Computed values

compound; symmetry; system; theory; remark; energy of substitution [eV]
tetragonal GaAu4La2Ge3; P-4m2; point defect Tl_Ga, substitution level 1/4; HSE06; -; 1.03
trigonal SnHf2S4Se2; P3m1; point defect P_S (site 4 of 4), substitution level 1/16; SevenNet-l3i5 (machine-learned potential); doubtful: it includes the strain energy of another functional's geometry; 2.13
rhombohedral Fe4Mn3; R3; point defect Ni_Fe (site 2 of 2), substitution level 1/20; r2SCAN+rVV10; doubtful: it includes the strain energy of another functional's geometry; -2.96
orthorhombic Pb8SSe6Te; Cmmm; point defect P_Se (site 2 of 2), substitution level 1/12; r2SCAN+rVV10; -; 1.95
rhombohedral ZnMn2C; R-3m; point defect P_C, substitution level 1/7; PBEsol; -; 0.81
Nb5S4; I4/m; Cl substituting for S, 1 in 12; rMS-RPBEl; doubtful: it includes the strain energy of another functional's geometry; 1.68
TiPd12Sn3; P4/mmm; Sb substituting for Sn (site 2 of 2), 1 in 6; r2SCAN+D3(BJ)+SOC; doubtful: it includes the strain energy of another functional's geometry; 0.51
hexagonal GaMg2; P-62m; point defect Li_Mg (next to 6 Ga and 6 Mg), substitution level 1/24; WC; doubtful: it includes the strain energy of another functional's geometry; -0.37
hexagonal Ir3Hf5; P63/mcm; point defect Ti_Hf (8-fold site), substitution level 1/20; HSE06; -; -0.23
double perovskite Sr2AlTaO6; Fm-3m; Ag substituting for Al, 1 in 4; r2SCAN; -; 10.26
orthorhombic Al4FeLa; Pmma; point defect Cd_Al (next to 6 Al, 2 Fe and 4 La), substitution level 1/16; r2SCAN; -; 0.81
monoclinic Sn4Cu3Ag9; Pm; point defect Ge_Sn (site 4 of 4), substitution level 1/8; WC; doubtful: it includes the strain energy of another functional's geometry; 0.42